ZB AsGa, nitrogen-oxygen pair (N_As–O_As), charge 0, spin 1/2, about Cs symmetry, nucleus: As with 4 Ga at 2.44 to 2.55 Å, 2.55 Å from the atom with the most spin, mean of 2 alike / DD-PBE0 on HSE06 geometries (remark: this charge is never the stable one; the isotropic part lacks core polarization) / ⁷⁵As isotropic hyperfine coupling constant a_iso 141 MHz / ⁷⁵As anisotropic hyperfine constant b (A∥ = a + 2b) 22.1 MHz